At the r²SCAN+rVV10 level, cubic ordered In0.75Al0.25Sb [P-43m] shows a root-mean-square displacement of In along one axis at 298 K of 0.123 Å, a root-mean-square displacement of Al along one axis at 298 K of 0.116 Å and a root-mean-square displacement of Sb along one axis at 298 K of 0.112 Å.
According to r2SCAN meta-GGA, YSeF [P21/m] has a root-mean-square displacement of Y along one axis at 298 K of 0.092 Å, a root-mean-square displacement of Se along one axis at 298 K of 0.097 Å and a root-mean-square displacement of F along one axis at 298 K of 0.125 Å.